DFT results

crystal & case & functional & minimum adsorbate–surface H–Ru distance [Å] \\
\hline
adsorbed H atom on I-precovered Ru(0001), I precoverage 5.9 × 10¹⁴ cm⁻² & 1.02 nm² cell & rev-vdW-DF2 & 1.83 \\